Simulation summary

compound, space group, system, method, remark, result
CoNiTa2Ti4, P4/mmm, -, vdW-DF2, -, theoretical band gap 0.00 eV
Al2Sc3Zn4, C2/m, "(010)-oriented surface, film thickness 6.5 Å", HSE06 hybrid DFT, -, work function 4.08 eV
Ru6VW, P-6m2, -, OFR2, -, density of states within about 0.4 eV of the Fermi level 1.165 states/eV per atom
Pt3AuZn4, P4/mmm, "(110) surface, 10.1 Å film", HSE06 hybrid DFT, -, theoretical band gap 0.00 eV
BCaRu2Zn2, P4/mmm, "neutral ruthenium-site vacancy (VRu), calculated in a cell of 24 atoms", HSE06 hybrid DFT, -, density of states within about 0.4 eV of the Fermi level 0.406 states/eV per atom
GeSY, P4/nmm, "(101)-oriented surface, film thickness 10.3 Å", optB86b-vdW, doubtful: it includes the strain energy of another functional's geometry, surface energy 1.08 J/m2
Ir2Si2Sr, I4/mmm, "neutral silicon-site vacancy (VSi), calculated in a cell of 45 atoms", r2SCAN meta-GGA, -, mean outward shift of the defect site's first shell of neighbours 0.058 Å; largest shift of a host atom 0.173 Å
Sc5ZrRu6, C2/m, "Ta substituting for Sc (site 3 of 3), 1 in 10", DFT (PBEsol), -, substitution energy -0.69 eV
Mo8W3, C2/m, "substitutional tantalum on the molybdenum site (TaMo) (site 4 of 4), sublattice concentration 1/24", HSE06 hybrid DFT, -, density of states within about 0.4 eV of the Fermi level 0.400 states/eV per atom
Co5RhTi4Zr2, I4/mmm, -, HSE06 hybrid DFT, doubtful: it includes the strain energy of another functional's geometry, energy of mixing from Ti2ZrCo3 and Ti2ZrRh3 in the P4/mmm structure 13.49 meV/atom
Hf4IrZn3, Pmmm, "neutral nitrogen interstitial defect (N_i), calculated in a cell of 32 atoms", HISS, -, density of states within about 0.4 eV of the Fermi level 0.353 states/eV per atom
BLiMgN2, I-4m2, "(100)-oriented surface, film thickness 7.6 Å", r2SCAN meta-GGA, -, ionization energy 4.94 eV
Ga3AlP3Sb, R3m, -, DFT-LDA, doubtful: it includes the strain energy of another functional's geometry, energy of formation -0.32 eV/atom
Be4FeSi, F-43m, "substitutional rhenium on the iron site (ReFe), sublattice concentration 1/8", DFT (PBEsol), -, theoretical widest gap near the Fermi level 0.549 eV; theoretical gap between filled and empty levels 0.000 eV
HgSe2Zn, Pna21, "(100)-oriented surface, film thickness 14.3 Å", HSE06 hybrid DFT, -, ionization energy 6.03 eV
Ag2CdS2Se2Sn, Fmm2, "substitutional arsenic on the sulfur site (AsS), sublattice concentration 1/8", DFT (PBEsol), -, theoretical gap between filled and empty levels 0.000 eV
BaLiNb2O6, P4/mmm, -, r2SCAN meta-GGA, -, density of states within about 0.4 eV of the Fermi level 0.177 states/eV per atom
CsMo3S3, P63/m, "(0001)-oriented surface, film thickness 8.8 Å", DFT (PBEsol), -, surface energy 0.99 J/m2
calcium tungsten oxide (CaWO4), C2/c, "substitutional tantalum on the calcium site (TaCa), sublattice concentration 1/4", r2SCAN meta-GGA, -, lattice constant a 7.286 Å; lattice constant b 10.86 Å; lattice constant c 5.102 Å; mean distance from the doped site to its 8 nearest neighbours 2.139 Å; change in volume per atom -9.752 %
Co3La2Ru, P63/mmc, "substitutional silver on the ruthenium site (AgRu), sublattice concentration 1/6", DFT (PBEsol), -, substitution energy 0.55 eV
GeSnV6, Pm-3, "neutral tin-site vacancy (v_Sn), 32 atoms per supercell, pure elements as reference", r2SCAN+rVV10, -, defect formation energy 4.08 eV
BeSTe2Zn2, P63mc, "substitutional selenium on the sulfur site (SeS), sublattice concentration 1/8", HSE06 hybrid DFT, -, theoretical widest gap near the Fermi level 1.544 eV; theoretical gap between filled and empty levels 1.544 eV
MgNb2Ir3, P4/mmm, "(101) surface, 11.3 Å film", HSE06 hybrid DFT, -, density of states within about 0.2 eV of the Fermi level 0.445 states/eV per atom
CdCu2S2SiTe2, Fmm2, "(110)-oriented surface, film thickness 14.4 Å", DFT-LDA, -, electron affinity 4.40 eV